DFT results

Crystal; Space group; Case; Theory; Remark; Result
Co4Nb3V; I4/mmm, #139; -; HSE; -; "density of states within about 0.4 eV of the Fermi level 0.833 states/eV per atom; highest zone-centre vibration of the computed cell 296.4 cm⁻¹; energy of mixing from CoV and CoNb in the P4/mmm structure 28.55 meV/atom"
WFe3Si2; P4/mmm, #123; -0.75% uniaxial strain along [100]; HSE12; -; volume 10.7 Å³/atom
Ti2WPt; Fm-3m; on the lattice of Ti2WCu; GGA-PBEsol; -; computed band gap 0.00 eV
AuNO2F6; P2/m, #10; -; rVV10; doubtful; hole mass (harmonic mean over directions) 3.157 m_e